Simulation summary

| Formula | Symmetry | Case | Method | Remark | Result |
|---|---|---|---|---|---|
| In3Ga5Te2Se2S4 | P3m1 | - | PET-OMAD-S+D3(BJ) (machine-learned potential) | doubtful: the cell and its end members may not have kept one structure | energy of mixing ΔE_mix (reference states: In₄TeSeS₂ and Ga₄TeSeS₂, both in space group P3m1) 27.31 meV atom⁻¹ |
| CoSi₂ | - | (110)-oriented slab, thickness ≈ 8 Å, Fe substituted for the outermost Si | GGA-PBEsol | - | net magnetic moment μ 1.02 μ_B/atom |